{"compound": "ordered Na0.5Li0.5Ag2Cl3", "space_group": "Cmmm", "method": "DFT-LDA", "mean electron mass [electron masses]": 0.30}
{"compound": "V5O12", "space_group": "P1", "system": "v_V⁰ defect (site 4 of 5), supercell size: 34 atoms", "method": "r2SCAN meta-GGA", "remark": "doubtful: the cell, or its vacuum, may be too small for this result", "net spin moment of the cell [μB]": 3, "largest spin moment on one atom [μB]": 1.814}
{"compound": "Ga3Al3P4As2", "space_group": "P3m1", "system": "V_Al⁰ defect (site 3 of 3), supercell size: 48 atoms", "method": "TM", "remark": "doubtful: the moment doesn't fit the electron count, so bands are partly filled on this k-mesh", "net spin moment of the cell [μB]": 1.222, "largest spin moment on one atom [μB]": 0.256}
{"compound": "MnNi2", "system": "(001)-cut slab, approx. thickness: 11 Å, orientation: {100} (parent cubic basis), substitution: Pd for outermost Mn", "method": "HSE06 hybrid DFT", "theoretical band gap [eV]": 0.00}
{"compound": "ErCuGe", "space_group": "P6_3mc", "method": "HSE06 hybrid DFT", "density of states within about 0.2 eV of the Fermi level [states/eV per atom]": 0.124, "spin polarisation near the Fermi level [%]": 28.97, "largest spin moment on one atom [μB]": 3.025}
{"compound": "W2TiSiC4", "space_group": "P3m1", "method": "HSE06 hybrid DFT", "remark": "doubtful: the average over energy may be far from the value at the Fermi level itself, and can even change the other way", "density of states within about 0.4 eV of the Fermi level [states/eV per atom]": 0.317}
{"compound": "Hf4TiCN4", "space_group": "I4/m", "system": "C_N⁰ defect, supercell size: 30 atoms", "method": "HSEsol", "density of states within about 0.4 eV of the Fermi level [states/eV per atom]": 0.238}
{"compound": "BaCa4Zn", "space_group": "P4/mmm", "method": "HSE06 hybrid DFT", "theoretical band gap [eV]": 0.00}
{"compound": "IrSn", "space_group": "P-3m1", "system": "Ta substituting for Sn, 1 in 18", "method": "optB86b-vdW", "remark": "doubtful: it includes the strain energy of another functional's geometry", "substitution energy [eV]": 0.01}
{"compound": "Ca2RhZn3 (10-10)", "space_group": "P6_3/mmc", "system": "film thickness 9.2 Å", "method": "DFT-LDA", "density of states within about 0.2 eV of the Fermi level [states/eV per atom]": 0.533}
{"compound": "ScMo2Al3In", "space_group": "Fmm2", "method": "HSE06 hybrid DFT", "theoretical band gap [eV]": 0.00}
{"compound": "In6GaBi2", "space_group": "C2/m", "method": "DFT-LDA", "density of states within about 0.2 eV of the Fermi level [states/eV per atom]": 0.426}